amorphous SiO2 with 4.1 OH per 100 Å² of surface, reaction Ru(tmm)(CO)3 → Ru(tmm)(CO)2* + CO (Ru(tmm)(CO)3 = tricarbonyl(trimethylenemethane)ruthenium) at a full inhibitor layer of butanoic acid (bound by nPrCOOH + OH* → C4H7O2* + H2O; 3.4 per nm²), supercell area 1.45 nm², p_gas = 10 Pa by transition-state theory on r2SCAN+rVV10 (remark: not checked against measurements; one patch of a glass that a learned potential made; the separated products may be too high; the slab has a lower form; with estimated vibrations) => Arrhenius activation energy for desorption of the gaseous product at 250 °C 0.27 eV, log10(A_des / s⁻¹) for the gaseous product at 250 °C 15.1, log10(k_des/s⁻¹) of the gaseous product at 250 °C 12.6